First-principles data

1. Co₃NiPd₃ (space group No. 42), at the lattice parameters of Fe₃Co₃Ni: DFT (r2SCAN) average DOS within approximately ±0.2 eV of the Fermi level 0.798 states/eV per atom, degree of spin polarisation around E_F -65.02 %, maximum spin magnetic moment on a single atom 2.107 μB
2. C₂H₃P (space group No. 36), at p = 3 GPa: HSE06+D3 (remark: without LO-TO splitting) ω_max(Γ) 3081 1/cm
3. Mn₇Pd₃ (space group No. 12): DFT (r2SCAN) (remark: doubtful: it relaxed to a cell whose proportions differ from the given one's by over 8%) total magnetic moment per atom 2.94 μ_B/atom
4. BaSrHgPb (space group F-43m): PET-OMAD-S (machine-learned potential) B_0 28 GPa
5. double perovskite Ba₂FeMoO₆ (space group No. 225): DFT-PBEsol ΔH_f -2.43 eV per atom
6. ordered PbCd₀.₅Hg₀.₅Se₂ (space group No. 121): DFT (LDA) calculated minimum direct band gap 0.756 eV
7. BaBiCdF (space group No. 129): BLYP (remark: doubtful: it includes the strain energy of another functional's geometry) ΔH_f -1.78 eV per atom
8. Cl₂HgSSb₂Se (space group No. 8), -1% (100) biaxial strain: DD-RSH-CAM calculated minimum direct band gap 2.118 eV
9. Al₉CoRuW (space group No. 146): SOGGA average DOS within approximately ±0.4 eV of the Fermi level 0.374 states/eV per atom, degree of spin polarisation around E_F -36.14 %, maximum spin magnetic moment on a single atom 0.942 μB
10. AuLi₈ (space group No. 139), at the lattice parameters of AuAg₈: DFT (r2SCAN) mean nearest-neighbour (NN) spacing 2.742 Å, average of the 12 shortest interatomic distances from the Li site 2.923 Å
11. MnS₂ (space group No. 166): rVV10 average DOS within approximately ±0.2 eV of the Fermi level 0.263 states/eV per atom, average Fermi velocity 1.936 10⁵ m/s, degree of spin polarisation around E_F -19.54 %, maximum spin magnetic moment on a single atom 2.833 μB [experiment: MnS2 (Pa-3): ordered moment 5 μB (for Mn, 4.2 K)]
12. Au₃CoSn₄ (space group No. 164): RPA@r²SCAN ΔH_f -0.11 eV per atom